Calculated properties

We ran HISS on the oxygen vacancy with an added hydrogen atom near the interface of orthorhombic HfO2(100) deposited on amorphous SiO2 (0.3 Å beyond interface 1, inside orthorhombic HfO2) (remark: one site in one model; the passivant doesn't stay bonded at the defect; its depth differs with its charge; the same calculation in HSE06 missed its lab check) and found that its position of the +3/+1 level above the valence-band top of orthorhombic HfO2 is 4.04 eV.